Computed values

## Zn at the Σ7(321)[-111] symmetric tilt GB in fcc Cu, solute coverage 1.05 atoms/nm²
PBEsol results
remark: the same calculation in r2SCAN missed its lab check
min. E_seg, E(most stable segregation site) − E(most stable site in bulk Cu): -0.15 eV